polar orthorhombic (Pca21) Hf0.25Zr0.75O2 with Gd on 6.25% of the cation sites and compensating vacancies on 1.56% of the O sites, stress-free, one quasi-random Zr23Hf7Gd2O63 cell, single domain, axis 1 the long one and 3 along the polarization as counted from fluorite / r2SCAN+rVV10 (remark: not checked against measurements) / piezoelectric constant e33: -1.58 C/m² / piezoelectric constant e31: -1.39 C/m² / piezoelectric constant e32: -1.76 C/m² / piezoelectric constant e15: -0.20 C/m² / piezoelectric constant e24: 0.66 C/m²
amorphous 3:1:1 indium-gallium-zinc oxide, In atom (neighbours O at 2.02, 2.03, 2.12, 2.15 and 2.44 Å; nearest metal In at 3.17 Å; 4.7 Å from the defect) at an O vacancy holding one H (charge 0; as H on metal; the missing O was bonded to 2 In and 2 Zn; nearest metals Zn at 1.8 Å, In at 2.1 Å, Zn at 2.5 Å, In at 2.5 Å and Zn at 3.7 Å) / HSE06 on r2SCAN geometries (remark: a learned potential made the glass; it may ionize in a larger cell; this form is never the stable one in HSE06) / net s spin on the atom (in its PAW sphere): 0.004 electrons / net p spin on the atom (in its PAW sphere): 0.003 electrons / net d spin on the atom (in its PAW sphere): 0.001 electrons
bare Mo(110), band of the umbrella of CH3 bonded to O (one mode per cell) at the reacting site before the step OMe* → H2C=O* + H* (earlier: OMe is adsorbed alone), 1.1 nm² cell / rev-vdW-DF2 (remark: such values missed their lab check in r2SCAN+rVV10) / harmonic wavenumber: 1400 cm-1
amorphous 2:3:1 indium-gallium-zinc oxide, O atom (neighbours Ga at 1.86 Å (which has 4 O), In at 2.13 Å (5 O), In at 2.14 Å (6 O); 3.25 Å from the defect) at an O vacancy (charge +2; the missing O was bonded to 2 In and 1 Ga; nearest metals In at 2.1 Å, In at 2.4 Å, Ga at 2.8 Å, Ga at 3.1 Å and Zn at 3.3 Å) / LAK on r2SCAN geometries (remark: such values missed their lab check; a learned potential made the glass; includes a lasting rearrangement of the glass) / quadrupole coupling C_Q of ¹⁷O: 4.87 MHz / field-gradient asymmetry η: 0.77
Al(CH₃)₂ClI on the θ-CuAl₂(101) surface terminated by Al and Cu / optB88-vdW//rev-vdW-DF2 (remark: the same calculation in rev-vdW-DF2 missed its lab check) / formation energy (against Al(s), CH4(g), HCl(g), HI(g) and H2(g)): -2.70 eV
BiSbTe3 [P2/m], Ta on Sb's site, an ordered alloy / r2SCAN+rVV10 / distance from the Ta atom to its nearest neighbour, Te (charge +2): 2.78 Å / displacement of the Ta atom from the lattice site (charge +2): 0.11 Å / distance from the Ta atom to its nearest neighbour, Te (charge +1): 2.82 Å / displacement of the Ta atom from the lattice site (charge +1): 0.11 Å / distance from the Ta atom to its nearest neighbour, Te (charge 0): 2.79 Å / displacement of the Ta atom from the lattice site (charge 0): 0.09 Å
Au [Fm3̄m], suspended (111)-oriented film, 1.19 nm in thickness,, 5-atomic-layer slab, ordered H adsorption on the top side at a coverage of 6.8 × 10¹⁴ atoms/cm², conduction along [12̄1] at 300 K / r2SCAN (remark: not checked against measurements; the adsorbed layer is unstable against desorbing as molecules) / ballistic conductance per width (Fermi level shifted by -0.2 eV): 10.7 G₀/nm / ballistic conductance per width (Fermi level shifted by -0.1 eV): 10.9 G₀/nm / ballistic conductance per width (Fermi level shifted by +0.1 eV): 10.1 G₀/nm / ballistic conductance per width (Fermi level shifted by +0.2 eV): 10.4 G₀/nm
HfO₂(001) (monoclinic, clean surface), C atom (bonded to 2 H, O and C; one of 4 alike) of intact adsorbed Si(OEt)4, adsorption density 0.95 nm⁻² / HSE06 ΔSCF on r2SCAN+rVV10 geometries (remark: its lab check passed, but had no case like this; the surface is metastable, as it has a lower form; partly dissociated, with a bond stretched by over 18%; at best metastable, as a reacted form is lower) / core-level C 1s binding energy (from the vacuum level of the adsorbate-free surface, calibrated to one measured line): 292.01 eV
Al_3 adsorbed on C54-phase TiSi₂(001), clean surface, lowest-energy isomer identified, without surface reaction / r2SCAN+rVV10 (remark: this method missed its lab check; the thin slab distorts; the surface is metastable, as it has a lower form) / energy per atom relative to the bulk metal: -0.03 eV / binding energy per atom against free atoms (positive if bound): 3.77 eV
AB-type Pt-on-Pt(111) thermal ALD (A = Pt(acac)2, B = H₂), doses: 10 Pa for 2 s then 100 Pa for 10 s, with 5 s purges, acac: acetylacetonate / a mean-field microkinetic model on optB88-vdW//rev-vdW-DF2 (worse than guessing on published processes) (remark: this model missed its lab check; the model has no sink for the precursor's carbon, so any that stays limits growth; the window has gaps) / lowest temperature of the ALD window (scanned from 50 to 400 °C): 175 °C
amorphous ternary oxide containing gallium and zinc in a mole ratio of 5 to 1, O atom (neighbours Ga at 1.93 Å (which has 4 O), Ga at 1.95 Å (5 O), Ga at 1.95 Å (3 O), Zn at 2.37 Å (6 O); 2.67 Å from the defect) at an O vacancy (charge 0; the missing O was bonded to 3 Ga; nearest metals Ga at 1.5 Å, Ga at 1.6 Å, Ga at 2.8 Å, Ga at 3.1 Å and Ga at 3.7 Å) / LAK with a full core hole on r2SCAN geometries (remark: such values missed their lab check; a learned potential made the glass) / shift of the onset of the O K-edge absorption (relative to the same atom without the defect): 0.17 eV / shift of the centroid of the O K-edge absorption (relative to the same atom without the defect): -0.09 eV
gaseous AlCl2Br, name: bromodichloroaluminium / G0W0@ωB97X-D3(BJ)//ωB97X-D3(BJ) / binding energy of occupied level 1 (counted from the highest, with levels of like energy grouped): 11.4 eV
bare a-Al₂O₃, Cl atom (in BCl2; bonded to B, and to Al of the surface) of reacted BCl3 (split into BCl2 (on Al and O) and Cl (on Al)), adsorption density 0.90 nm⁻² / PBEsol ΔSCF on r2SCAN+rVV10 geometries (remark: not checked against measurements; one small patch, and a learned potential made the glass; other products may be lower) / core-level Cl 2p3/2 binding-energy shift (relative to Cl bonded to B in gaseous BCl3): -1.05 eV
amorphous In-Zn oxide (In:Zn = 1:2), O atom (bonded to 2 In and 2 Zn; 3.16 Å from the defect) at interstitial H (charge +1; as a hydroxyl; nearest metals Zn at 2.4 Å, Zn at 2.5 Å, Zn at 2.6 Å, Zn at 2.7 Å and In at 2.7 Å) / LAK on r2SCAN geometries (remark: such values missed their lab check; a learned potential made the glass) / quadrupole coupling C_Q of ¹⁷O: 1.51 MHz
reaction Cu(acac)2(g) + O3(g) → Cu(s) + Hacac(g) + CH3C(O)CHO(g) + CH2CO(g) + O2(g), Hacac: acetylacetone (enol), acac: acetylacetonate / ωB97M(2) with measured sublimation enthalpies (remark: the same calculation in ωB97M-V missed its lab check) / reaction enthalpy at 298 K: -2.08 eV
gas-phase dissociative electron attachment e⁻ + NiH(dmamp) → NiH + dmamp⁻, dmamp: 1-dimethylamino-2-methyl-2-propoxo / ωB97M-V//ωB97X-D3(BJ) (remark: not checked against measurements) / thermochemical threshold energy at 0 K: 1.67 eV
MFM capacitor at 0 V (ferroelectric: Pca21 Hf₀.₅Zr₀.₅O₂ (111), both electrodes: Rh (111)), 6 cation planes thick, ordered alloy, fcc Rh strained to fit the film, abrupt single-domain model, polarization counted from cubic fluorite, with 1/2 O added for each outermost cation at its top interface, at the top electrode / LDA on r2SCAN+rVV10 geometries (remark: the same calculation in r2SCAN+rVV10 missed its lab check; includes any change in the interface's bonding) / change in the electron barrier on polarization switching (pointing away from the electrode minus toward it): -0.18 eV
IrSi [Pnma], migration of the F interstitial, stable configuration: substitutional F on the Si sublattice plus the ejected Si atom / r2SCAN (remark: not checked against measurements; the barrier along one axis is at rougher settings; one hop wasn't confirmed by a DFT saddle, so a barrier may be higher) / migration barrier for diffusion along [010] (without zero-point energy): 0.51 eV / migration barrier for diffusion along [010] (with zero-point energy): 0.49 eV
C [Fd3̄m], Cl on a lattice site, q = +2, spin S = 1/2 / PBEsol (partly with r2SCAN force constants) + T-matrix (remark: not checked against measurements; leaves out scattering by the defect's spin or reorientation; from a small supercell, whose images affect the defect strongly; the force constants are rough) / lowest resonant phonon-scattering frequency (sharp or broad, from the scattering phase shifts): 5.0 THz
H_i in the SiO₂/Si(001) interface region under −1.5% biaxial strain, 1.4 Å into the amorphous SiO2 from interface 1, bonded to 1 Si at charge +1, bonded to 1 O at charge -1, Fermi level at the VBM of Si, against H2 molecules / HSE06 (remark: one site in one model; its rebonding leaves an atom further out short of a bond; the H stays a proton, with its electrons on the stack's own atoms; not checked against measurements) / formation energy (charge 0): 0.85 eV / formation energy (charge -1): 1.93 eV
gas-phase dissociative ionization e⁻ + Ge(dmae)2 → Ge(dmae)⁺ + dmae + 2 e⁻, dmae: 2-dimethylaminoethoxo / r2SCAN-D4//ωB97X-D3(BJ) (remark: not checked against measurements) / thermochemical threshold energy at 0 K: 9.10 eV
AlMe2(OiPr) adsorbed on bare GaAs(110), molecular adsorption, coverage 0.74 nm⁻² / r2SCAN+rVV10 / net Bader charge on the adsorbate: 0.02 e / vacuum level shift on adsorption: -0.42 eV
Si(111) with one Si-H bond per outermost atom, of which 5.2 per nm² are converted to Si-I, recoil ejection of I from the surface, individual trajectory of iodine recoiling perpendicularly outward from the very top of the slab, initial kinetic energy 3.7 eV, 1 I–Si bond to the surface, 0 K, 1.15 nm² cell / r2SCAN molecular dynamics / gain in potential energy (at 22.79 fs): 0.60 eV / gain in potential energy (at 49.19 fs): 1.37 eV / gain in potential energy (at 79.99 fs): 2.26 eV / gain in potential energy (at 123.99 fs): 2.98 eV / gain in potential energy (at 183.39 fs): 2.66 eV
Ga₂O₃ (amorphous), O atom (neighbours Ga at 1.87 Å (which has 4 O), Ga at 1.91 Å (3 O), Ga at 1.95 Å (5 O); 3.55 Å from the defect) at an O vacancy (charge 0; the missing O was bonded to 4 Ga; nearest metals Ga at 2.0 Å, Ga at 2.1 Å, Ga at 2.3 Å, Ga at 2.3 Å and Ga at 3.1 Å) / LAK ΔSCF on r2SCAN geometries (remark: not checked against measurements; a learned potential made the glass) / core-level O 1s binding-energy shift (relative to its element's mean in the defect-free film): -0.31 eV
biaxially strained GaN(101̄0) (−1.5% in plane, otherwise clean), reaction NH3(g) + CH3* → NH2* + CH4(g) (exchange with a surface group; the molecule's H atom bonds to the surface group's C atom, and the rest of the molecule stays on the surface) at a surface Ga atom, H adsorbed on a neighbouring N atom, 1.28 nm² slab cell / r2SCAN+rVV10 (remark: the saddle covers only a later part of the step) / H-C distance at the transition state (a bond that the reaction forms): 1.32 Å / N-H distance at the transition state (a bond that the reaction breaks): 1.45 Å / Ga-C distance at the transition state (a bond that the reaction breaks): 3.83 Å / lower bound on the transition state's imaginary frequency: 1107 cm-1
elementary step Co(CH₂CHCH₂)(CO)₃* → Co(CH₂CHCH₂)(CO)₂* + CO* over the Si termination of CoSi₂(111) in the presence of preadsorbed iodine (6.1 atoms/nm²), in-plane cell area 1.49 nm² / optB88-vdW//rev-vdW-DF2 (remark: the same calculation in rev-vdW-DF2 missed its lab check on clean surfaces' barriers; the barrier may be far too high, as the path may not begin at the reactant's lowest pose; the layer rearranges into a higher form than its reference, and a lower one may exist; the search may have missed a lower arrangement of the layer; no saddle was found on the path; it binds differently on the clean surface) / energy of the proposed path's top less that on the clean surface, both relative to the gas: 0.82 eV
single Ru adatom at a close-packed step on the V(110) surface / transition-state theory on PBEsol (remark: the same calculation in r2SCAN+rVV10 missed its lab check on barriers; the prefactor is assumed, and may be tenfold off) / rate per path of descending the step by exchange (25 °C): 2.3e+07 s⁻¹ / rate per path of descending the step by exchange (100 °C): 2.2e+08 s⁻¹ / rate per path of descending the step by exchange (250 °C): 2.9e+09 s⁻¹ / rate per path of descending the step by exchange (400 °C): 1.2e+10 s⁻¹
intermediate in the aqueous cleavage of the Si-C bond of Si(OSiH3)(OH)2-CH3 (a cluster model of a low-k organosilicate) by F⁻ with NH4⁺, 3 further explicit waters, etchant at 1 mol/L, its parts already together, associative path; at this point: adduct / B3LYP-D4/C-PCM / Si-C distance (bond to the leaving group): 1.875 Å / Si-F distance (new bond): 1.776 Å / angle between the new bond and the bond to the leaving group: 93 degrees
GaInZnO₄ [R3m], Pb incorporated on the In sublattice, ordered model, q = +1 / PBEsol / distance from Pb to O (the 6 nearest O): 2.20 Å / stretching force constant between Pb and O (the 6 nearest O): 5.5 eV/Å²
O vacancy near the interface of monoclinic HfO₂ with its (001) face on amorphous SiO₂, 2.2 Å into the amorphous SiO2 from interface 1, total charge 0, reaction: among the atoms of Si-Si + HCl, a step that breaks Si-Si and Cl-H and forms Hf-Cl, Hf-O, Si-Cl, Si-O and Si-H / HSE06 (remark: one path at one site in one model; a more direct path may be much lower; HSE06 and r2SCAN have different tops; not checked against measurements) / forward barrier: 1.00 eV / reverse barrier: 3.16 eV
the reaction Ni(dmap)2* → Ni(CH3N(CH3)CH2C(CH3)O)(dmap)* + H* on Al/Ni-terminated NiAl(110) precovered with 11.0 H per nm², 1.64 nm² cell, dmap: 1-dimethylamino-2-propoxide / harmonic transition-state theory on rev-vdW-DF2 (remark: this method missed its lab check on clean surfaces' barriers; the saddle has no imaginary mode on a rigid slab; may be too fast, as any rise to the separated fragments isn't counted) / log10 of the forward rate constant in s⁻¹ (200 °C): -4.1 / log10 of the forward rate constant in s⁻¹ (300 °C): -1.3 / log10 of the forward rate constant in s⁻¹ (400 °C): 0.6
solid Ca(C9H23N3)(C2H12B2N)2 (C9H23N3 has SMILES CN(C)CCN(C)CCN(C)C, C2H12B2N has SMILES [BH3-][N+]([BH3-])(C)C), molecular crystal, space group P21/c, 4 formula units per primitive cell, hypothetical packing copied from the Ba analogue / rev-vdW-DF2 (remark: this method missed its lab check on differences between like compounds; this functional's sublimation energies depend on the pseudopotentials) / static sublimation energy (no vibrations): 147.9 kJ/mol / sublimation enthalpy at 298 K (estimated as the static energy minus 2RT): 142.9 kJ/mol / energy to separate the crystal into unrelaxed molecules: 157.2 kJ/mol / energy change of a free molecule on relaxing from its shape in the crystal: -9.3 kJ/mol